When the recoil ejection of F from the surface of AlN(10-10) with one F on each top Al and one H on each top N (kick along the outward normal to the F atom, which has 1 F-Al bond to the surface and is outermost, 0.93 nm² cell at 0 K) is calculated with r2SCAN meta-GGA, the F–Al bond length to the surface before the recoil is 1.67 Å, the Bader effective charge of the struck fluorine atom before momentum transfer is -0.85 e and the mean partial charge from Bader analysis on the aluminum attached to it before momentum transfer is 2.43 e.